Co4Ti3Al (Im-3m) by vdW-DF-cx → magnetic moment 0.24 μ_B/atom
Sn2SiS2Se4 (P3m1) by PET-OMat-S+D3(BJ) (machine-learned potential) → softest optical mode frequency at q = 0 (negative if unstable) 19.23 cm⁻¹